Simulation summary

1. hexagonal tantalum(III) nitride (space group P-62m), B_{i}, kick-out configuration with B on the N site, in equilibrium with 1 bar B2H6 and 1 bar H2, provided no compound precipitates: RPBE on rescaled r²SCAN geometries (remark: not checked against measurements) log₁₀ solubility of B (B/host atomic ratio) at 100 °C -36.1, log₁₀ solubility of B (B/host atomic ratio) at 400 °C -17.6, log₁₀ solubility of B (B/host atomic ratio) at 800 °C -8.9